Computed values

Interstitial Al in α-Al2O3 [R-3c] (charge -2, spin 1/2, about C3 symmetry, nucleus: Al with 3 O at 1.89 Å, part of the defect and with the most spin) was studied in HSE06 hybrid DFT (remark: the state is in doubt; the isotropic part lacks core polarization), where its ²⁷Al isotropic hyperfine coupling constant equals 435 MHz and its b(²⁷Al) = (A∥ − A_iso)/2 equals 48.9 MHz. wz-GaN with a cation-site Sc concentration of 25% (+2% biaxially strained (0001) film, disorder represented by a single Ga₃₆Sc₁₂N₄₈ SQS, concerted polarization flip through the flat-layered hexagonal structure) was studied in GGA-PBEsol (remark: the same calculation in r2SCAN+rVV10 missed its lab check; real films switch at far lower fields), where its intrinsic coercive field for forward switching, from the steepest slope of the energy path equals 21.9 MV/cm and its intrinsic coercive field from the maximum slope of the switching path, backward equals 21.9 MV/cm. Within RPBE, H at the Cu(111)/TaN(0001) coincidence interface with Ta-terminated WC-type TaN (one solute atom per 0.66 nm², with TaN strained -0.6% and -0.6% to fit a 4:3 surface-cell match at 30° rotation) (remark: the same calculation in r2SCAN missed its lab check; an idealized interface, with no sites tried inside the TaN; the conductor would break within itself first) is found to have a Rice-Wang change in work of separation per solute atom, solute on the TaN fracture surface (negative if embrittling) of -1.13 eV. ScCp2Cl adsorbed on Al/Sc-terminated Al3Sc(111) was studied in r2SCAN+rVV10//rev-vdW-DF2 (remark: the same calculation in rev-vdW-DF2 missed its lab check), where its adsorption energy E_ads (negative = bound) equals -1.41 eV and its formation energy relative to Sc(s), CH₄(g), HCl(g) and H₂(g) equals 7.42 eV. Within HSE06 on r2SCAN+rVV10 geometries, a free-standing (100) slab of antipolar orthorhombic (Pbca) HfO₂ with 6 cation layers (reference cell for hkl: 10.0 × 5.2 × 5.0 Å, adsorbate loading per face: 4 H₂O per 26 Å²) (remark: the same calculation in r2SCAN+rVV10 missed its lab check) is found to have a surface formation energy (mean of both faces, relative to the crystal and free H2O at 0 K) of -0.64 J m⁻² and a binding energy per adsorbed H₂O relative to the pristine film (negative for favorable binding) of -1.064 eV. An O atom (neighbours Ga at 1.82 Å (which has 4 O), Zn at 1.94 Å (4 O), In at 2.19 Å (5 O)) in amorphous phase of In-Ga-Zn-O with 1:1:2 cation stoichiometry (no defects, quench no. 3, restructured to lower energy, spectral broadening 1 eV, energy calibration based on the experimental peak position of ZnO) was studied in r2SCAN with a full core hole (remark: not checked against measurements; a learned potential made the glass), where its maximum cross section σ_max of the sole O K-edge absorption peak equals 1.21 Mb. Within harmonic transition-state theory on r2SCAN+rVV10//rev-vdW-DF2, the reaction AlHBr2* → AlHBr* + Br* on Mo(110) (remark: the same calculation in rev-vdW-DF2 missed its lab check on barriers; the saddle is mainly another motion than the bond's breaking) is found to have a log₁₀ of the forward rate constant kf (s⁻¹) at 200 °C of 12.4, a log₁₀ of the forward rate constant kf (s⁻¹) at 300 °C of 12.3, a log₁₀ of the forward rate constant kf (s⁻¹) at 400 °C of 12.3 and a log₁₀ of the surface reaction probability per collision from the gas phase at 300 °C of 0.0. Within rev-vdW-DF2//r2SCAN+rVV10, the reaction O-H* + Mo(cht)(CO)3 → O-Mo(CO)3(cht·H)* (Mo(cht)(CO)3 = tricarbonyl(cycloheptatriene)molybdenum) on OH-terminated amorphous TiO₂ (4.1 OH nm⁻²) (in-plane cell area 1.46 nm²) (remark: not checked against measurements; one patch of a glass that a learned potential made) is found to have an E(adsorbed products) − E(separated reactants) of -0.77 eV.